baddeleyite-type hafnium dioxide, vacancy–In defect pair (VO–InHf), O site type: 3 × Hf at mean 2.08 Å, spin polarization 0 μB at q = +1 and 1 μB at q = 0 by DD-r2SCAN (remark: one charge is never the lowest (negative U); such values missed their lab check) → relaxation energy (charge +1, from the geometry of charge 0) 1.46 eV, Huang Rhys factor (charge +1, from the geometry of charge 0) 54, effective phonon energy (charge +1, along the +1/0 configuration coordinate) 23 meV, relaxation energy (charge 0, from the geometry of charge +1) 1.42 eV, Huang Rhys factor (charge 0, from the geometry of charge +1) 53, effective phonon energy (charge 0, along the +1/0 configuration coordinate) 23 meV